First-principles data

Q: What does RPBE give for the jump of one solute Mn atom into a neighboring Ta vacancy in Ta (Im-3m) (2.86 Å jump with fractional vector 0.5, 0.5, 0.5) (remark: not checked against measurements)?
A: The migration barrier is 0.71 eV.

Task: estimate the r2SCAN+rVV10 result for HF-adsorbed Si(100) (θ = 6.8 HF/nm², clean starting surface: p(2×2), buckled dimers) (1.18 nm² surface cell) (remark: a rebuilt layer, which a real surface needn't reach).
Answer: mean Bader charge of added H bonded to 1 Si -0.65 e and d(H-Si), mean for added H bonded to 1 Si 1.484 Å

Q: What does RPA@PBEsol//r2SCAN+rVV10 give for adsorbed TiCl4 on bare Ru(0001) (intact molecule, surface coverage 0.99 nm^-2) (remark: not checked against measurements)?
A: The adsorption energy E_ads (negative = exothermic) is -3.14 eV.

Q: What does HSE06 ΔSCF on r2SCAN geometries give for Mg on Al's site next to interstitial H in α-Al2O3 (R-3c) (charge 0, atom: Mg with 6 O at 1.87 to 2.22 Å and 1 H at 1.97 Å, part of the defect) (remark: such values missed their lab check, which had only other elements; the frozen core may make Mg's shifts 10 to 20% too large)?
A: The Mg 2p core-level binding energy shift relative to substitutional Mg on the Al site in charge state -1 is 0.77 eV.

Q: What does ωB97X-D3(BJ) give for the homogeneous gas-phase protolytic reaction between Rh(CH2CHCH2)(CO)2 and N2H4 producing Rh(NH2NH)(CO)2 and CH3CHCH2?
A: The Δ_rS(298 K, 1 bar) is 17.3 J/(mol K) and the ZPE contribution to the enthalpy of reaction is -0.3 kJ/mol.

Task: estimate the r²SCAN result for Al2SiO5/GaN(0001) interface with a nearby oxygen vacancy (0.8 Å into the amorphous Al2SiO5 from interface 1, the Ga face, (0001), of GaN against Al2SiO5, total charge +1, reaction: H in the O vacancy → the vacancy + H on a nearby anion) (remark: one path at one site in one model; the products have a lower arrangement; only H's modes are counted; not checked against measurements).
Answer: ZPE correction to the forward barrier (H) -0.075 eV, zero-point vibrational energy (ZPVE) correction to the forward barrier height, deuterium case -0.053 eV, ZPE correction to the reverse activation energy (H) -0.138 eV, ΔZPE of the reverse barrier with deuterium -0.098 eV, ΔZPE of reaction for H 0.063 eV and ZPE(final state) − ZPE(initial state), D isotope 0.045 eV

Task: estimate the harmonic transition-state theory on optB88-vdW//rev-vdW-DF2 result for the reaction MoH(EtCp)* → Mo(EtCp)* + H* on Mo(110) (remark: the same calculation in rev-vdW-DF2 missed its lab check on barriers).
Answer: log10 k_fwd (s⁻¹) at 200 °C 9.2, log10 k_fwd (s⁻¹) at 300 °C 10.1, log10 k_fwd (s⁻¹) at 400 °C 10.7 and log10 of the reverse rate constant in s⁻¹ at 300 °C, per site at unit coverages 10.5

Task: estimate the transition-state theory on r2SCAN-D4//PBE0-D3(BJ) result for the gas-phase reaction Hf(NHMe)4 → HfH(NHMe)3 + HN=CH2 (remark: not checked against measurements; the saddle lies below the separated products).
Answer: log10 of the high-pressure-limit rate constant in s⁻¹ at 200 °C -6.6, log10 of the high-pressure-limit rate constant in s⁻¹ at 300 °C -3.3 and log10 of the high-pressure-limit rate constant in s⁻¹ at 400 °C -0.9